Computed values

Q: What does r²SCAN give for Sc₂Zn₃Ge [R-3m]?
A: The density of states N(E) averaged over approximately EF ± 0.2 eV is 0.613 states/eV per atom, the intraband plasma frequency ωp (isotropic average) is 4.196 eV, the ħω_p,ab is 4.061 eV, the c-axis unscreened plasma energy is 4.452 eV, the mean ρ0 × λ over crystal directions is 13.78 10⁻¹⁶ Ω m² and the in-plane ρλ product is 12.99 10⁻¹⁶ Ω m².

In experiments on CoFe (phase not stated), the band gap is 0 eV (metallic, no gap).
Q: What does HSE12s give for B2 CoFe [Pm-3m]?
A: The theoretical bandgap is 0.00 eV.